According to the study of doping limits (r2SCAN+rVV10, against HSE06's band edges), CuMgInTe3 (C222) has a p-type doping limit above the valence-band top of 0.34 eV, a n-type doping limit below the conduction-band bottom of 0.32 eV and a lower doping limit of 0.32 eV.
At the r2SCAN+DMFT at 600 K with a fixed double counting, paramagnetic level, monoclinic V$_{5}$CuO$_{12}$ (C2) (double counting: fixed, kelvin: 600) shows a paramagnet's gap by DMFT of 0.0 eV, a paramagnet's largest lasting local moment along one axis by DMFT of 1.80 μB and a largest instantaneous local moment along one axis by DMFT of 2.08 μB.
According to r2SCAN, the (01$\bar{1}$2) rhombohedral Fe$_{9}$ZrHf$_{2}$ surface (R$\bar{3}$m) has a work function of 3.95 eV.
According to r2SCAN, the (118) tetragonal ordered Cd$_{0.2}$Zn$_{0.8}$O surface (I$\bar{4}$m2) has a surface energy of 1.20 J/m2.
At the r2SCANh level, ScIn3S6 (R3) shows a formation energy of -1.12 eV/atom.
At the r2SCAN level, orthorhombic V$_{5}$SiC$_{2}$ (Immm) shows a volume of 11.1 Å³/atom.
According to RPBE, the (112) tetragonal Ga$_{2}$RhNiLa surface (P4/nmm) has an adsorption energy of H by RPBE of -0.695 eV, an adsorption energy of CO by RPBE of -1.70 eV and an adsorption energy of H less that of CO by RPBE of 1.01 eV.
At the r2SCAN+rVV10 level, monoclinic In$_{3}$AgAs$_{2}$Te$_{2}$ (C2) shows a volume of 30.8 Å³/atom.
According to r2SCAN, orthorhombic ZnLaCsTe$_{3}$ (Cmcm) has a bulk modulus of 18 GPa.
According to HSE06, BeTe (F-43m) has a computed least direct gap of 4.48 eV. In experiments on BeTe (F-43m), the smallest direct gap is 4.1 eV (298 K).
According to r2SCAN, monoclinic Ti$_{2}$Ga$_{2}$O$_{7}$ (P2$_{1}$/c) has a formation energy of -2.67 eV/atom.
At the DD-RSH-CAM with spin-orbit coupling level, M-TaYO$_{4}$ shows a computed excess of the least direct gap over the band gap by DD-RSH-CAM of 0.15 eV.
According to r2SCAN, the (010) orthorhombic GaSc$_{2}$P surface (Cmcm) has a surface energy of 1.00 J/m2.
According to r2SCAN, orthorhombic Cu$_{5}$LaSi$_{3}$ (Pnma) has a volume of 14.7 Å³/atom.
At the r2SCAN+rVV10 level, monoclinic La$_{2}$OC$_{2}$N$_{4}$ (C2/c) shows a depth of the self-trapped hole's level of 1.08 eV and a hole self-trapping energy of 0.32 eV.
At the r2SCAN level, MnBe2Si (R3m) shows a shear modulus of 94 GPa and a Young's modulus of 218 GPa.
According to r2SCAN, hexagonal PtTa$_{2}$C (P6$_{3}$/mmc) has a density of 16.68 g/cm³, a cohesive energy of 7.97 eV/atom and a states at Fermi level of 0.669 per eV per atom.
According to r2SCAN, monoclinic MgAg$_{2}$SiSe$_{3}$S (Cm) has a bulk modulus of 56 GPa.
According to r2SCAN+rVV10, BiIn2AsS6 (Cm) has a computed least direct gap of 1.39 eV.
At the HSE06 level, cubic Pa$_{2}$Pr$_{2}$O$_{7}$ (Fd$\bar{3}$m) (remark: 4f levels left out) shows a computed least direct gap of 1.03 eV.
At the r2SCAN+rVV10 level, triclinic SnSrGeO$_{5}$ (P$\bar{1}$) shows a density of 5.59 g/cm³, an energy above competing phases of -24 meV/atom and a cohesive energy of 5.33 eV/atom.
At the DD-RSH-CAM with spin-orbit coupling level, rhombohedral AlCdSbTe (R3m) shows a computed band gap of 1.64 eV.
At the r2SCAN, against HSE06's band edges level, substitutional In on the Si site in tetragonal ZnCdSi$_{2}$P$_{4}$ (I$\bar{4}$) shows a defect's acceptor level, above the valence-band top of 0.23 eV, a defect's deepest level, from the nearer band edge of 0.23 eV, a peak of the defect's emission of 1.82 eV and a defect's classical barrier to capture of 9.53 eV.
At the the study of doping limits (r2SCAN, against HSE06's band edges) level, Sc2In4O9 (P-3c1) shows a n-type doping limit below the conduction-band bottom of -0.52 eV and a p-type doping limit above the valence-band top of 0.85 eV.